Simulation summary

We ran rSCAN on tetragonal YbSb2O4Br (P4/mmm, tetragonal) and found that its D(E) averaged from about 0.4 eV below to about 0.4 eV above E_F is 0.267 states/eV per atom.
We ran r2SCAN on the Mn_Rh× defect in tetragonal lanthanum manganese rhodium germanide LaMnRhGe2 (I-4m2, tetragonal) (30-atom simulation cell) and found that its D(E) averaged from about 0.4 eV below to about 0.4 eV above E_F is 0.534 states/eV per atom, its spin polarization around the Fermi energy is -12.70 %, its net spin magnetization integrated over the cell is 3.619 μ_B and its maximum local spin moment is 3.531 μ_B.